Q: What does r²SCAN-D4/SMD//B3LYP-D4 with no outer waters give for the complexation equilibrium [Pb(H2O)6]²⁺(aq) + C6H5O7³⁻(aq) ⇌ [Pb(C6H5O7)(H2O)2]⁻(aq) + 4 H2O (ligand, in any protonation state: citrate) (remark: the same calculation in ωB97M-V/SMD missed its lab check; the method's mean absolute error on like measurements is 8.8 log units)?
A: The base-10 logarithm of the binding constant K at 25 °C is 20.5.

Task: estimate the r²SCAN-D4/SMD//B3LYP-D4 with no outer waters result for the aqueous equilibrium [Co(NH3)2(H2O)4]³⁺ + NH3 ⇌ [Co(NH3)3(H2O)3]³⁺ + H2O (remark: the same calculation in ωB97M-V/SMD missed its lab check; the method's mean absolute error on like measurements is 8.8 log units; a species may have a lower form).
Answer: base-10 logarithm of the binding constant K at 25 °C 12.1

Task: estimate the ωB97M-V/SMD//B3LYP-D4 with 12 explicit outer waters plus a DLPNO-CCSD(T) correction found without them result for the aqueous equilibrium [HfCl2(H2O)5]²⁺ + Cl⁻ ⇌ [HfCl3(H2O)5]⁺ (remark: the same calculation in ωB97M-V/SMD missed its lab check; the method's mean absolute error on like measurements is 2.3 log units).
Answer: base-10 logarithm of the binding constant K at 25 °C -5.6

Task: estimate the ωB97M-V/SMD//B3LYP-D4 with 12 explicit outer waters result for the aqueous equilibrium [Ni(H2O)6]²⁺ + C8H4O4²⁻ ⇌ [Ni(C8H4O4)(H2O)5] + H2O (ligand, in any protonation state: phthalate) (remark: this method missed its lab check; the method's mean absolute error on like measurements is 1.8 log units).
Answer: base-10 logarithm of the binding constant K at 25 °C 7.7 and standard Gibbs energy of reaction (ΔrG°) at 25 °C -44.2 kJ mol⁻¹

Q: What does PBE0-D3(BJ)/SMD//B3LYP-D4 with 12 explicit outer waters give for the conversion of [Sn(NH3)(H2O)5]²⁺ to [Sn(NH3)2(H2O)2]²⁺ in water with uptake of one NH3 and loss of 3 H2O (remark: the same calculation in ωB97M-V/SMD missed its lab check; the method's mean absolute error on like measurements is 2.2 log units)?
A: The base-10 logarithm of the binding constant K at 25 °C is 7.0.

Task: estimate the PBE0-D3(BJ)/SMD//B3LYP-D4 with 12 explicit outer waters result for the stepwise complex formation reaction [MoCl(H2O)5]²⁺ + Cl⁻ ⇌ [MoCl2(H2O)4]⁺ + H2O in aqueous medium (remark: the same calculation in ωB97M-V/SMD missed its lab check; the method's mean absolute error on like measurements is 2.2 log units).
Answer: base-10 logarithm of the binding constant K at 25 °C 1.1

Q: What does r²SCAN-D4/SMD//B3LYP-D4 with no outer waters give for the complexation equilibrium [Fe(H2O)6]²⁺ + C2O4²⁻ ⇌ [Fe(C2O4)(H2O)4] + 2 H2O in water (ligand, in any protonation state: oxalate) (remark: the same calculation in ωB97M-V/SMD missed its lab check; the method's mean absolute error on like measurements is 8.8 log units)?
A: The base-10 logarithm of the binding constant K at 25 °C is 14.3.

Q: What does ωB97M-V/C-PCM//B3LYP-D4 with no outer waters give for [Co(H2O)6]²⁺ + C5H8NO2⁻ = [Co(C5H8NO2)(H2O)4]⁺ + 2 H2O (aqueous) (ligand, in any protonation state: L-prolinate) (remark: the same calculation in ωB97M-V/SMD missed its lab check)?
A: The base-10 logarithm of the binding constant K at 25 °C is 17.0.